Computed values

compound; symmetry; system; method; result
zirconium monophosphide (ZrP); R3m; -; HSE; density of states within about 0.4 eV of the Fermi energy 0.204 states/eV per atom
ZnNi2Mn; Fm-3m; neutral point defect V_{Ni}, 32-atom simulation cell; GGA-PBEsol; "density of states within about 0.4 eV of the Fermi energy 0.584 states/eV per atom; spin polarisation near the Fermi level -16.78 %; M_tot per cell 33.48 μB; maximum atom-resolved spin moment 3.380 μB"
Cu3Ag2Pd4; C2/m; neutral point defect V_{Ag}, 36-atom simulation cell; HSEsol; density of states within about 0.4 eV of the Fermi energy 0.314 states/eV per atom
Ca5Sr2Ba5; C2/m; point defect Sc_{Sr}, sublattice concentration 1/6; HSE; density of states within about 0.4 eV of the Fermi energy 1.222 states/eV per atom
HgPdLa; P31m; neutral point defect Hg_{Pd} (next to 6 Hg and 3 La), 27-atom simulation cell; GGA-PBEsol; density of states within about 0.4 eV of the Fermi energy 0.669 states/eV per atom
SnInY4C2; P-6m2; -; OFR2; density of states within about 0.4 eV of the Fermi energy 0.510 states/eV per atom
Al2NiCoIr2Hf2; P-4m2; point defect Ga_{Al}, Ga doping level: 12.5%; GGA-PBEsol; "density of states within about 0.4 eV of the Fermi energy 0.535 states/eV per atom; spin polarisation near the Fermi level 8.94 %; M_tot per cell 4.151 μB; maximum atom-resolved spin moment 1.016 μB"
Cu4Sc3Si4; C2/m; point defect Pb_{Si} (3-fold site), sublattice concentration 1/12; OFR2; density of states within about 0.4 eV of the Fermi energy 0.258 states/eV per atom
Ir6Ti6Zr5Y; P-1; two widely spaced dopants; MS-B86bl; density of states within about 0.4 eV of the Fermi energy 0.766 states/eV per atom
CaSc2Zn9; C2/m; neutral Zn vacancy (site 1 of 4), 36-atom cell; HSE; density of states within about 0.4 eV of the Fermi energy 0.446 states/eV per atom
MoW3Si2C6; P3m1; neutral point defect V_{C} (site 6 of 6), 48-atom simulation cell; HSE; density of states within about 0.4 eV of the Fermi energy 0.336 states/eV per atom
Zr4GaGe7; C2; Ti substituting for Zr (next to 10 Ge), 1 in 16; GGA-PBEsol; density of states within about 0.4 eV of the Fermi energy 0.240 states/eV per atom